First-principles data

With DFT-LDA, we obtain for TiSiC₂ in R3m a harmonic average of the effective mass of holes over crystal directions of 1.375 m₀.